Computed values

[HISS] AgGaTe2 (space group P21/c), (010) surface, 4.1 Å film: computed smallest direct gap = 2.933 eV; vs observed: bulk AgGaTe2 (chalcopyrite, I-42d): band gap 1.32 eV (direct)
[HISS] ScZrS (space group P4/nmm): density of states within about 0.4 eV of the Fermi level = 0.541 states/eV per atom
[r²SCAN] MgTi2C (space group R3m), N substituting for C, 1 in 7: density of states within about 0.4 eV of the Fermi level = 0.653 states/eV per atom
[r²SCAN] PtNiAl2 (space group I-4m2), zinc incorporated on the platinum sublattice (Zn_{Pt}), substituted fraction x = 1/9: density of states within about 0.4 eV of the Fermi level = 0.220 states/eV per atom
[HISS+SOC] In3GaSb4 (space group Amm2): volume = 34.6 Å³/atom
[MACE-MPA-0 (machine-learned potential)] Cd2Zn3Hg3S6Se2 (space group P1): volume = 25.0 Å³/atom
[vdW-DF-cx] orthorhombic LaYO3, (100) slab, film 6.0 angstroms in thickness: ionization energy = 5.00 eV
[r²SCAN] Pd3CuZn2 (space group P4/mmm), neutral Cu vacancy, 24-atom cell: mean outward shift of the defect site's first shell of neighbours = -0.032 Å, largest shift of a host atom = 0.079 Å
[vdW-DF2] ThCo2P2 (space group P4/nmm), arsenic incorporated on the phosphorus sublattice (As_{P}) (4-fold site), substituted fraction x = 1/12: substitution energy = 0.86 eV
[r2SCAN+rVV10] Ta4W3Ru (space group Pmmm), neutral missing tantalum atom (v_{Ta}) (next to 8 W), calculated in a cell of 32 atoms: density of states within about 0.4 eV of the Fermi level = 0.584 states/eV per atom
[GGA-PBEsol] Ta3Al2 (space group P4/mbm), (100) slab, film 13.8 angstroms in thickness: surface energy = 2.86 J/m2
[HSEsol] ScPd (space group Cmcm), (010) slab, film 9.8 angstroms in thickness: density of states within about 0.2 eV of the Fermi level = 0.535 states/eV per atom